Simulation summary

Task: estimate the r2SCAN result for CrWY2Si2C (Cm).
Answer: volume 16.8 Å³/atom

Task: estimate the r2SCAN result for CrCoS3 (P2_1/m).
Answer: volume 16.3 Å³/atom